second transition state in the aqueous oxidation of the Si-C bond of SiF3-CH3 (a cluster model of a low-k organosilicate) by H2O2 with F⁻, 3 further explicit waters, etchant at 1 mol/L, its parts already together, multistep oxidation; at this point: Si-O forms, C-O forms, Si-C breaks, O-O breaks and H transfer; ωB97M-V/SMD//B3LYP-D4 (remark: probably too high, as this functional overestimates saddles with a long O-O bond); Wiberg bond index of the Si–C bond to the leaving group: 0.52; IAO partial charge of the central Si: 1.90 e; charge of the departing C atom in the intrinsic atomic orbital basis: -0.80 e; Wiberg bond index of the forming Si–O bond: 0.34
first transition state in the aqueous cleavage of the Si-C bond of Si(OSiH3)3-CH3 (a cluster model of a low-k organosilicate) by NH2O⁻, 3 further explicit waters, etchant at 1 mol/L, associative path; at this point: Si-O forms; ωB97M-V/SMD//B3LYP-D4; Wiberg bond index of the Si–C bond to the leaving group: 0.81; IAO partial charge of the central Si: 1.79 e; charge of the departing C atom in the intrinsic atomic orbital basis: -0.91 e; Wiberg bond index of the forming Si–O bond: 0.15
second transition state in the aqueous cleavage of the Si-C bond of Si(OSiH3)(OH)2-CH3 (a cluster model of a low-k organosilicate) by F⁻, 3 further explicit waters, etchant at 1 mol/L, associative path; at this point: Si-C breaks and H transfer; ωB97M-V/SMD//B3LYP-D4; Wiberg bond index of the Si–C bond to the leaving group: 0.21; IAO partial charge of the central Si: 1.92 e; charge of the departing C atom in the intrinsic atomic orbital basis: -1.00 e
transition state in the aqueous cleavage of the Si-C bond of Si(OH)3-CH2Cl (a cluster model of a low-k film, as made or after a plasma) by acid hydrolysis with H3O⁺, 3 further explicit waters, etchant at 1 mol/L, direct path with no adduct; at this point: Si-O forms, Si-C breaks and 2 H transfers; ωB97M-V/SMD//B3LYP-D4; Wiberg bond index of the Si–C bond to the leaving group: 0.32; IAO partial charge of the central Si: 1.86 e; charge of the departing C atom in the intrinsic atomic orbital basis: -0.70 e; Wiberg bond index of the forming Si–O bond: 0.45
the first transition state in the aqueous oxidation of the Si-C bond of Si(OH)3-CH2SiH3 (a cluster model of SiC or SiCO) by H2O2 with F⁻, 3 further explicit waters, etchant at 1 mol/L, its parts already together, multistep oxidation; at this point: Si-O forms and H transfer; ωB97M-V/SMD//B3LYP-D4; Wiberg bond index of the Si–C bond to the leaving group: 0.77; IAO partial charge of the central Si: 1.77 e; charge of the departing C atom in the intrinsic atomic orbital basis: -1.12 e; Wiberg bond index of the forming Si–O bond: 0.29
second transition state in the aqueous cleavage of the Si-C bond of Si(OH)3-CH2CH2SiH3 (a cluster model of SiC or SiCO) by HF, 3 further explicit waters, etchant at 1 mol/L, associative path; at this point: Si-C breaks and 2 H transfers; ωB97M-V/SMD//B3LYP-D4; Wiberg bond index of the Si–C bond to the leaving group: 0.40; IAO partial charge of the central Si: 1.87 e; charge of the departing C atom in the intrinsic atomic orbital basis: -0.72 e
first intermediate in the aqueous cleavage of the Si-C bond of Si(OH)3-C(SiH3)3 (a cluster model of SiC or SiCO) by HF2⁻, 3 further explicit waters, etchant at 1 mol/L, associative path; at this point: adduct; ωB97M-V/SMD//B3LYP-D4; Wiberg bond index of the Si–C bond to the leaving group: 0.67; IAO partial charge of the central Si: 1.82 e; charge of the departing C atom in the intrinsic atomic orbital basis: -1.45 e; Wiberg bond index of the newly formed Si–F bond: 0.45
intermediate in the aqueous cleavage of the Si-C bond of SiF3-CH3 (a cluster model of a low-k organosilicate) by acid hydrolysis with H3O⁺, 2 further explicit waters, etchant at 1 mol/L, associative path; at this point: adduct; ωB97M-V/SMD//B3LYP-D4; Wiberg bond index of the Si–C bond to the leaving group: 0.83; IAO partial charge of the central Si: 1.96 e; charge of the departing C atom in the intrinsic atomic orbital basis: -0.94 e; Wiberg bond index of the newly formed Si–O bond: 0.28
the second transition state in the aqueous cleavage of the Si-C bond of Si(OH)3-CH2SiH3 (a cluster model of SiC or SiCO) by water, 4 further explicit waters, in pure water, associative path; at this point: Si-C breaks and H transfer; ωB97M-V/SMD//B3LYP-D4; Wiberg bond index of the Si–C bond to the leaving group: 0.16; IAO partial charge of the central Si: 1.90 e; charge of the departing C atom in the intrinsic atomic orbital basis: -1.23 e
the second transition state in the aqueous oxidation of the Si-C bond of Si(OH)3-CH3 (a cluster model of a low-k organosilicate) by H2O2, 3 further explicit waters, etchant at 1 mol/L, multistep oxidation; at this point: C-O forms, Si-C breaks and O-O breaks; ωB97M-V/SMD//B3LYP-D4 (remark: probably too high, as this functional overestimates saddles with a long O-O bond); Wiberg bond index of the Si–C bond to the leaving group: 0.55; IAO partial charge of the central Si: 1.83 e; charge of the departing C atom in the intrinsic atomic orbital basis: -0.81 e
second transition state in the aqueous cleavage of the Si-C bond of Si(OH)3-CH2SiH3 (a cluster model of SiC or SiCO) by acid hydrolysis with H3O⁺, 6 further explicit waters, etchant at 1 mol/L, direct path with no adduct; at this point: Si-O forms and Si-C breaks; ωB97M-V/SMD//B3LYP-D4; Wiberg bond index of the Si–C bond to the leaving group: 0.21; IAO partial charge of the central Si: 1.95 e; charge of the departing C atom in the intrinsic atomic orbital basis: -0.96 e; Wiberg bond index of the forming Si–O bond: 0.05
first transition state in the aqueous cleavage of the Si-C bond of Si(OSiH3)3-CH3 (a cluster model of a low-k organosilicate) by OH⁻ with N(CH3)4⁺, 3 further explicit waters, etchant at 1 mol/L, its parts already together, associative path; at this point: Si-O forms; ωB97M-V/SMD//B3LYP-D4; Wiberg bond index of the Si–C bond to the leaving group: 0.81; IAO partial charge of the central Si: 1.78 e; charge of the departing C atom in the intrinsic atomic orbital basis: -0.90 e; Wiberg bond index of the forming Si–O bond: 0.17
intermediate in the aqueous cleavage of the Si-C bond of SiF3-CH3 (a cluster model of a low-k organosilicate) by H3PO4, 3 further explicit waters, etchant at 1 mol/L, associative path; at this point: adduct; ωB97M-V/SMD//B3LYP-D4; Wiberg bond index of the Si–C bond to the leaving group: 0.80; IAO partial charge of the central Si: 1.91 e; charge of the departing C atom in the intrinsic atomic orbital basis: -0.94 e; Wiberg bond index of the newly formed Si–O bond: 0.61
second transition state in the aqueous cleavage of the Si-C bond of Si(CH2SiH3)2(OH)-CH2SiH3 (a cluster model of SiC or SiCO) by HF2⁻, 3 further explicit waters, etchant at 1 mol/L, associative path; at this point: Si-C breaks and H transfer; ωB97M-V/SMD//B3LYP-D4; Wiberg bond index of the Si–C bond to the leaving group: 0.18; IAO partial charge of the central Si: 1.71 e; charge of the departing C atom in the intrinsic atomic orbital basis: -1.20 e
solute Si(OH)3-CH2SiH3 in liquid H2O, pre-attack state, target bond denoted by the dash; ωB97M-V/SMD//B3LYP-D4; Wiberg bond index of the Si–C bond to the leaving group: 0.78; IAO partial charge of the central Si: 1.86 e; charge of the departing C atom in the intrinsic atomic orbital basis: -1.14 e; HOMO level: -10.857 eV; ε_LUMO (orbital may be diffuse): 0.716 eV
first transition state in the aqueous cleavage of the Si-C bond of Si(CH2SiH3)2(OH)-CH2SiH3 (a cluster model of SiC or SiCO) by OH⁻, 3 further explicit waters, etchant at 1 mol/L, associative path; at this point: Si-O forms; ωB97M-V/SMD//B3LYP-D4; Wiberg bond index of the Si–C bond to the leaving group: 0.80; IAO partial charge of the central Si: 1.53 e; charge of the departing C atom in the intrinsic atomic orbital basis: -1.07 e; Wiberg bond index of the forming Si–O bond: 0.17
first transition state in the aqueous cleavage of the Si-C bond of Si(OH)2F-CH3 (a cluster model of a low-k organosilicate) by F⁻, 3 further explicit waters, etchant at 1 mol/L, associative path; at this point: Si-F forms; ωB97M-V/SMD//B3LYP-D4; Wiberg bond index of the Si–C bond to the leaving group: 0.78; IAO partial charge of the central Si: 1.87 e; charge of the departing C atom in the intrinsic atomic orbital basis: -0.94 e; Wiberg bond index of the forming Si–F bond: 0.17
second transition state in the aqueous cleavage of the Si-C bond of Si(OH)3-C≡CH (a cluster model of a low-k film, as made or after a plasma) by HF2⁻, 3 further explicit waters, etchant at 1 mol/L, associative path; at this point: Si-C breaks; ωB97M-V/SMD//B3LYP-D4; Wiberg bond index of the Si–C bond to the leaving group: 0.20; IAO partial charge of the central Si: 1.93 e; charge of the departing C atom in the intrinsic atomic orbital basis: -0.56 e
the first transition state in the aqueous cleavage of the Si-C bond of Si(OH)3-CH2SiH3 (a cluster model of SiC or SiCO) by F⁻, 2 further explicit waters, etchant at 1 mol/L, associative path; at this point: Si-F forms; ωB97M-V/SMD//B3LYP-D4; Wiberg bond index of the Si–C bond to the leaving group: 0.75; IAO partial charge of the central Si: 1.82 e; charge of the departing C atom in the intrinsic atomic orbital basis: -1.12 e; Wiberg bond index of the forming Si–F bond: 0.19